Simulation summary

formula, space group, case, functional, remark, ¹⁷O A-tensor eigenvalue of smallest magnitude [MHz], ¹⁷O A-tensor eigenvalue of intermediate magnitude [MHz], principal component of A(¹⁷O) with the largest absolute value [MHz], core contribution to the ¹⁷O Fermi contact term [MHz]
HfO2 (hafnium oxide), "Pca2_1, orthorhombic", "O vacancy defect next to a C-on-O substitution, charge -1, spin 1/2, on the O site with 3 Hf at a mean 2.10 Å and the O site with 4 Hf at a mean 2.18 Å, about C1 symmetry, nucleus: O with 4 Hf at 2.13 to 2.27 Å, 2.15 Å from the atom with the most spin", HSE06 hybrid DFT, this charge is never the stable one; the electron may be partly the host's own, -14.7, -14.8, -21.4, 1.45